DFT results

LDA predicts that As4O2SeS3 (Cm) (remark: doubtful: it includes the strain energy of another functional's geometry) has a mixing enthalpy with respect to C2/m As2OS2 and C2/m As2OSe2 of 5.837 meV atom⁻¹.